With SOGGA, we obtain for ZrRh5In4 in P4/mmm a density of states N(E) averaged over approximately E$_F$ ± 0.2 eV of 0.464 states/eV per atom.

Calculations on CaCu$_2$Ga$_4$Y in Amm2 with DFT (PBEsol) yield a density of states N(E) averaged over approximately E$_F$ ± 0.2 eV of 0.291 states/eV per atom.

Calculations on Y2SnN in R-3m with HSE06 hybrid DFT yield a density of states N(E) averaged over approximately E$_F$ ± 0.2 eV of 0.226 states/eV per atom and an average v$_F$ of 6.984 10⁵ m/s.

Calculations on the Cu$_5$Pt$_7$(010) surface in C2/m (12.1 Å slab) with WC yield a density of states N(E) averaged over approximately E$_F$ ± 0.2 eV of 1.119 states/eV per atom.

With r2SCAN+SOC, we obtain for the (010) surface of BaPtAuBiSb in P21/m (9.6 Å film) a density of states N(E) averaged over approximately E$_F$ ± 0.2 eV of 0.412 states/eV per atom.

With HSE12s, we obtain for Zr4Co in Ibam a density of states N(E) averaged over approximately E$_F$ ± 0.2 eV of 0.824 states/eV per atom.

With PBEsol+SOC, we obtain for CoPd3Ni4 in I4/mmm a density of states N(E) averaged over approximately E$_F$ ± 0.2 eV of 1.435 states/eV per atom, a largest local spin magnetic moment μ$_{spin}$ of 1.934 Bohr magnetons and a largest orbital moment magnitude on any atom of 0.105 Bohr magnetons.

With r2SCAN meta-GGA, we obtain for the CoTi$_3$(100) surface in Imm2 (7.1 Å slab) a density of states N(E) averaged over approximately E$_F$ ± 0.2 eV of 1.219 states/eV per atom.

Calculations on the PtTi$_4$Zn(110) surface in P4/mmm (8.8 Å slab) with r2SCAN+SOC yield a density of states N(E) averaged over approximately E$_F$ ± 0.2 eV of 1.052 states/eV per atom.

Calculations on the (10-11) surface of Ag2Cu2In in R-3m (7.5 Å film) with r2SCAN meta-GGA (remark: doubtful) yield a density of states N(E) averaged over approximately E$_F$ ± 0.2 eV of 0.333 states/eV per atom.

With DFT (PBEsol), we obtain for ordered ScTe$_{0.5}$Se$_{0.5}$ in R-3m a density of states N(E) averaged over approximately E$_F$ ± 0.2 eV of 0.566 states/eV per atom, an average v$_F$ of 3.373 10⁵ m/s, a G$_{Hill}$ of 37.28 GPa, an E$_{Hill}$ of 96.67 GPa, a C11 of 124.2 GPa and a C12 of 51.24 GPa.

Calculations on the (100) surface of RhCo5Ni2 in Pmmn (6.0 Å film) with DFT (PBEsol) yield a density of states N(E) averaged over approximately E$_F$ ± 0.2 eV of 0.979 states/eV per atom, a spin polarization near the Fermi level of -61.04 % and a largest local spin magnetic moment μ$_{spin}$ of 1.898 Bohr magnetons.

Calculations on the KP$_2$Rh$_2$(101) surface in I4/mmm (7.4 Å slab) with HSE06 hybrid DFT yield a density of states N(E) averaged over approximately E$_F$ ± 0.2 eV of 0.539 states/eV per atom.

With DFT (PBEsol), we obtain for the CuNi$_8$(110) surface in I4/mmm (10.4 Å slab) a density of states N(E) averaged over approximately E$_F$ ± 0.2 eV of 1.679 states/eV per atom, a spin polarization near the Fermi level of -78.30 % and a largest local spin magnetic moment μ$_{spin}$ of 0.727 Bohr magnetons.

With r2SCAN meta-GGA, we obtain for the Co$_7$Ti$_2$(001) surface in Fmmm (5.8 Å slab) (remark: doubtful) a density of states N(E) averaged over approximately E$_F$ ± 0.2 eV of 1.187 states/eV per atom, a spin polarization near the Fermi level of -50.82 % and a largest local spin magnetic moment μ$_{spin}$ of 1.881 Bohr magnetons.

With BEEF-vdW, we obtain for the NbNi$_2$(10-10) surface in P6$_3$/mmc (4.1 Å slab) a density of states N(E) averaged over approximately E$_F$ ± 0.2 eV of 1.514 states/eV per atom.

Calculations on the Ga$_2$Pt$_2$Zn(100) surface in P4/mbm (6.9 Å slab) with vdW-DF-C09 yield a density of states N(E) averaged over approximately E$_F$ ± 0.2 eV of 0.308 states/eV per atom.

With vdW-DF-C09, we obtain for AlRu$_2$Ta$_3$ in P4/mmm a density of states N(E) averaged over approximately E$_F$ ± 0.2 eV of 0.689 states/eV per atom.

With DFT (PBEsol), we obtain for B$_2$CaPt$_6$ in P6/mmm a density of states N(E) averaged over approximately E$_F$ ± 0.2 eV of 0.300 states/eV per atom, a G$_{Hill}$ of 43.79 GPa, an E$_{Hill}$ of 121.8 GPa, a C11 of 277.3 GPa, a C12 of 144.7 GPa and a C13 of 105.9 GPa.

With r2SCAN+SOC, we obtain for the (100) surface of YSc2ZrSb2 in I4mm (6.2 Å film) a density of states N(E) averaged over approximately E$_F$ ± 0.2 eV of 0.999 states/eV per atom.

Calculations on the LaPd$_2$Sn$_2$(010) surface in C2/m (13.6 Å slab) with HSE06 hybrid DFT yield a density of states N(E) averaged over approximately E$_F$ ± 0.2 eV of 0.421 states/eV per atom.

With r2SCAN meta-GGA, we obtain for the (001) surface of TaNbGe in Pnma (16.9 Å film) a density of states N(E) averaged over approximately E$_F$ ± 0.2 eV of 0.474 states/eV per atom.

With DFT (PBEsol), we obtain for the ordered Hf$_{0.5}$Ti$_{1.5}$Ga(010) surface in Pmc2$_1$ (8.3 Å slab) a density of states N(E) averaged over approximately E$_F$ ± 0.2 eV of 1.570 states/eV per atom.

Calculations on the Fe$_5$Pd$_7$(100) surface in C2/m (19.8 Å slab) with r2SCAN+rVV10 yield a density of states N(E) averaged over approximately E$_F$ ± 0.2 eV of 0.650 states/eV per atom, a spin polarization near the Fermi level of -59.78 % and a largest local spin magnetic moment μ$_{spin}$ of 3.476 Bohr magnetons.

Calculations on the CoNiRu$_2$(11-20) surface in R-3m (5.2 Å slab) with DFT (PBEsol) yield a density of states N(E) averaged over approximately E$_F$ ± 0.2 eV of 1.597 states/eV per atom, a spin polarization near the Fermi level of 0.82 % and a largest local spin magnetic moment μ$_{spin}$ of 1.585 Bohr magnetons.

Calculations on the C$_2$SeSnV$_4$(11-20) surface in P-6m2 (6.2 Å slab) with r2SCAN meta-GGA yield a density of states N(E) averaged over approximately E$_F$ ± 0.2 eV of 0.674 states/eV per atom.

With WC, we obtain for epsilon1-Cu$_3$Ge a density of states N(E) averaged over approximately E$_F$ ± 0.2 eV of 0.278 states/eV per atom.

With rMS-RPBEl, we obtain for a (100) surface slab of CGa$_2$Ta$_4$ (film thickness ~7 Å, plane indexed on the ordered lattice) a density of states N(E) averaged over approximately E$_F$ ± 0.2 eV of 0.623 states/eV per atom.

Calculations on the CuGe$_2$Sc$_2$(010) surface in C2/m (4.0 Å slab) with vdW-DF3-opt1 yield a density of states N(E) averaged over approximately E$_F$ ± 0.2 eV of 0.654 states/eV per atom.

Calculations on the NNbTa(010) surface in P2$_1$/m (9.3 Å slab) with optB88-vdW yield a density of states N(E) averaged over approximately E$_F$ ± 0.2 eV of 0.593 states/eV per atom.

Calculations on the 3C-Ag(311) surface (15.9 Å slab) with r2SCAN meta-GGA yield a density of states N(E) averaged over approximately E$_F$ ± 0.2 eV of 0.270 states/eV per atom.

Calculations on the FeInZr$_2$(110) surface in P4/mmm (11.1 Å slab) with r2SCAN meta-GGA yield a density of states N(E) averaged over approximately E$_F$ ± 0.2 eV of 0.644 states/eV per atom, a spin polarization near the Fermi level of 12.31 % and a largest local spin magnetic moment μ$_{spin}$ of 2.244 Bohr magnetons.